First-principles data

Within r2SCAN, tetragonal yttrium gold silicide (YAu2Si2) (I4/mmm) is found to have a net magnetization of 0.00 μB/atom.
rhombohedral yttrium scandium zirconium nitride (Y3Sc2Zr3N8) (R-3m) was studied in r2SCAN, where its bulk modulus equals 215 GPa.
Within r2SCAN, cubic Cr4SiS8 (F-43m) is found to have a net magnetization of 0.00 μB/atom.
Sn(SO3)2 (Pa-3) (no spin) was studied in r2SCAN, where its volume per atom equals 14.2 Å3/atom.